DFT results

Within DFT (PBE), Li2Co3TaO8 (R-3m, rhombohedral) is found to have an effective mass of electrons of 1.17 m_0. Within DFT (PBE), RbAsF6 (R-3, rhombohedral) (-1.6% uniaxial strain along [0001]) is found to have an effective mass of electrons of 1.09 m_0. Within DFT (PBE), Ga5AlAs6 (C222, orthorhombic) (-2% biaxial strain in the (001) plane) is found to have an effective mass of electrons of 0.03 m_0. WMo3Se2Te6 (Imm2) was studied in rVV10 (remark: doubtful), where its effective mass of electrons equals 0.79 m_0. Within DFT-LDA, Pb2BiTaO6 (Amm2, orthorhombic) (+3.38% shear strain between [001] and [100]) is found to have an effective mass of electrons of 0.52 m_0. ZnSiN2 (R3m, rhombohedral) was studied in r2SCAN meta-GGA, where its effective mass of electrons equals 0.25 m_0. Ga2BP3 (P3m1, trigonal) was studied in r2SCAN meta-GGA (remark: doubtful), where its effective mass of electrons equals 0.38 m_0. ZrPtS4 (C2/m, monoclinic) was studied in r2SCAN meta-GGA, where its effective mass of electrons equals 0.42 m_0. ordered In0.6Al0.2Ga0.2N (Cm, monoclinic) was studied in DFT (PBEsol), where its effective mass of electrons equals 0.07 m_0. Li2HfWO6 (R3, rhombohedral) (-4.5% uniaxial strain along [0001]) was studied in DFT (PBE) (remark: doubtful), where its effective mass of electrons equals 1.19 m_0. ZrSiC2 (P6_3mc, hexagonal) was studied in DFT (PBEsol), where its effective mass of electrons equals 0.21 m_0. Within WC, GaAlO3 (R3m) is found to have an effective mass of electrons of 0.29 m_0. Within DFT (PBEsol), ilmenite-type MnTiO3 (remark: doubtful) is found to have an effective mass of electrons of 2.27 m_0. Within DFT (PBEsol), Ni3TeO6 (R3, rhombohedral) (+1% biaxial strain in the (0001) plane) (remark: doubtful: the gap is so narrow that the bands may be inverted) is found to have an effective mass of electrons of 0.40 m_0. AlBN2 (R3m, rhombohedral) (+2% biaxial strain in the (0001) plane, other dimensions held) was studied in DFT (PBE), where its effective mass of electrons equals 0.43 m_0. Within PBE+D3, Al2B2N3As (Pmm2, orthorhombic) is found to have an effective mass of electrons of 0.38 m_0.